Calculated properties

Task: estimate the PBE result for HfZr₂Ta₃N₆ [P-62m, No. 189].
Answer: D_calc 12.10 g/cc, nearest-neighbor distance averaged over all atoms 2.228 Å, unit-cell parameter a 5.299 Å, length of lattice vector c 5.578 Å, average distance d_avg from Zr to the 6 nearest atoms 2.297 Å and average distance d_avg from Hf to the 6 nearest atoms 2.279 Å

Task: estimate the PBE result for CuPt₃Al₁₂ [Im-3m, No. 229].
Answer: D_calc 6.649 g/cc, nearest-neighbor distance averaged over all atoms 2.757 Å, unit-cell parameter a 7.861 Å, average distance d_avg from Cu to the 12 nearest atoms 2.751 Å and average distance d_avg from Pt to the 12 nearest atoms 2.789 Å

Q: What does PBE give for CSi₅ [C2/m, No. 12]?
A: The D_calc is 2.557 g/cc, the nearest-neighbor distance averaged over all atoms is 2.031 Å, the unit-cell parameter a is 6.204 Å, the b lattice parameter is 10.93 Å, the length of lattice vector c is 6.149 Å and the conventional unit cell angle β is 108.3 degrees.

Task: estimate the PBE+D3(BJ) result for Bi₄Sb₃AsSe₆Te₆ [Pm, No. 6].
Answer: D_calc 7.145 g/cc, nearest-neighbor distance averaged over all atoms 2.939 Å, unit-cell parameter a 7.242 Å, b lattice parameter 4.177 Å, length of lattice vector c 19.48 Å and conventional unit cell angle β 97.13 degrees

Task: estimate the PBE result for MgZnSiGeO6 [R3].
Answer: D_calc 4.915 g/cc, nearest-neighbor distance averaged over all atoms 1.864 Å, unit-cell parameter a 4.910 Å, length of lattice vector c 13.90 Å, average distance d_avg from Ge to the 6 nearest atoms 1.925 Å and average distance d_avg from Si to the 6 nearest atoms 1.820 Å

Task: estimate the PBEsol result for HfZrTi2O8 [C222].
Answer: D_calc 5.389 g/cc, nearest-neighbor distance averaged over all atoms 1.979 Å, unit-cell parameter a 5.491 Å, b lattice parameter 10.08 Å, length of lattice vector c 5.492 Å and average distance d_avg from Hf to the 6 nearest atoms 2.055 Å

Q: What does PBEsol give for Si₂GeC [P-4m2, No. 115]?
A: The D_calc is 3.925 g/cc, the nearest-neighbor distance averaged over all atoms is 2.059 Å, the average distance d_avg from Ge to the 4 nearest atoms is 2.316 Å and the average distance d_avg from C to the 4 nearest atoms is 1.974 Å.

Task: estimate the r²SCAN result for Sn₃Si₈Ge [P31m, No. 157].
Answer: D_calc 3.816 g/cc, nearest-neighbor distance averaged over all atoms 2.429 Å, unit-cell parameter a 6.996 Å, length of lattice vector c 6.709 Å, average distance d_avg from Ge to the 4 nearest atoms 2.468 Å and average distance d_avg from Si to the 4 nearest atoms 2.470 Å

Task: estimate the r²SCAN result for potassium thioantimonate [I-43m, No. 217].
Answer: D_calc 2.621 g/cc, nearest-neighbor distance averaged over all atoms 2.661 Å, unit-cell parameter a 7.750 Å and average distance d_avg from K to the 4 nearest atoms 3.166 Å

Task: estimate the PBEsol result for Al2InGa3Sb6 [P31m].
Answer: D_calc 5.152 g/cc, nearest-neighbor distance averaged over all atoms 2.668 Å, unit-cell parameter a 7.565 Å, length of lattice vector c 7.208 Å, average distance d_avg from In to the 4 nearest atoms 2.802 Å and average distance d_avg from Al to the 4 nearest atoms 2.657 Å

Task: estimate the PBEsol result for Fe₆Sn₂GeSi₃ [P-6m2, No. 187].
Answer: D_calc 7.246 g/cc, nearest-neighbor distance averaged over all atoms 2.390 Å, unit-cell parameter a 5.082 Å, length of lattice vector c 7.475 Å, average distance d_avg from Ge to the 6 nearest atoms 2.403 Å and average distance d_avg from Sn to the 6 nearest atoms 2.541 Å

Q: What does PBEsol give for Zn₆S₄TeSe [R3, No. 146]?
A: The D_calc is 4.789 g/cc, the nearest-neighbor distance averaged over all atoms is 2.353 Å, the unit-cell parameter a is 6.745 Å, the length of lattice vector c is 19.20 Å, the average distance d_avg from Se to the 4 nearest atoms is 2.424 Å and the average distance d_avg from Te to the 4 nearest atoms is 2.559 Å.